Computed values

With r²SCAN, we obtain for interstitial Mo (Mo(i)) diffusion in wurtzite gallium mononitride (space group P6_3mc) (path: the lowest for long-range travel within one plane, charge +2) (remark: a rival form or path lies close; the supercell may bias an open shell's anisotropy; not checked against measurements) a strain derivative of the migration barrier for biaxial strain in the (001) plane (tensile positive) of -30 meV/%, a min. dE_m/dε over orientations (uniaxial stress ∥ [100], tensile ε > 0) of -45 meV/% and a highest change in migration barrier per unit tensile strain over all orientations, uniaxial stress along [100] of 22 meV/%.